Simulation summary

Crystal & Symmetry & Case & Method & Result & observed \\
\hline
TaNb3O8 & Cmmm & - & SevenNet-0 (machine-learned potential) & K0 218 GPa & - \\
HfZrN2 & P4mm & - & PET-MAD-S 1.6 (machine-learned potential) & lowest zone-center optical phonon frequency (negative if imaginary) 65.11 1/cm & - \\
zircon-type CaCrO4 & - & under biaxial strain of -1.5% in the (001) plane & DFT (PBE) & lattice parameter a 7.227 angstrom; cell length c 6.368 angstrom; mass per unit volume 3.116 g/cc; average nearest-neighbor distance 1.775 angstrom; shortest Cr nearest-neighbour distance 1.655 angstrom; longest Cr–X distance (X = first-shell neighbor) 1.655 angstrom & unstrained CaCrO4 (I41/amd): density = 3.22 g/cm³ (293 K); unstrained CaCrO4 (tetragonal, I41/amd): a = 7.265 Å \\
ZnTe & P63mc & - & PBE+D3(BJ) & calculated minimum vertical band gap 1.309 eV & ZnTe (sphalerite, F-43m): band gap = 2.25 eV (at Γ) \\